First-principles data

VP2O7 [C2/c, no. 15] was studied in DFT (PBEsol), where its computed width of the largest electronic gap close to E_F equals 2.735 eV and its computed ε(lowest unoccupied) − ε(highest occupied) equals 1.139 eV.
Within rVV10, a sheet of SbTeBr [P3m1] (1 layer) is found to have a computed energy band gap of 1.33 eV.